Crystal & System & Method & Remark & Defect formation energy at the Fermi energy of the electrode relative to double-hcp lanthanum and hcp hafnium [eV] \\
\hline
La on Hf's site in a stack of monoclinic HfO2(010) between TiN(001) electrodes & 2.8 Å from the electrode's outer plane at interface 1, at a site bonded to 7 O, 9.4×10¹³ per cm² & LAK & one site in one model; not checked against measurements & 0.11 \\